Computed values

Formula & Case & Method & ¹¹⁵In nuclear quadrupole coupling constant [MHz] & Asymmetry of the EFG tensor & Atomic spin population (Voronoi partitioning) [electrons] & s-orbital spin population in the atom's PAW sphere [electrons] & Integrated d spin density inside the atomic PAW sphere [electrons] \\
\hline
bixbyite indium(III) oxide & chromium atom occupying an indium lattice site (Cr$_{In}$), charge +1, spin 1, on the In site with 6 O at a mean 2.19 Å, about C2 symmetry, nucleus: In with 6 O at 2.11 to 2.26 Å, 3.83 Å from the atom with the most spin, mean of 2 alike & HSE06 hybrid DFT & -155 & 0.27 & 0.000 & 0.001 & -0.001 \\